First-principles data

We ran DFT (r2SCAN) on substitutional Ru at the Al site of the Σ5 (210)[001] symmetric tilt grain boundary in CsCl-type NiAl (Al substitutional site, 1.9 Å off the boundary plane, 1 solute/0.73 nm²) (remark: not checked against measurements) and found that its segregation energy from a substitutional site in bulk NiAl (negative if bound) is -0.90 eV.